When Na3SbO4 (P2/c) is calculated with r²SCAN, the average on-site harmonic force constant for sodium is 72 N/m, the average on-site harmonic force constant for antimony is 560 N/m and the average on-site harmonic force constant for oxygen is 193 N/m.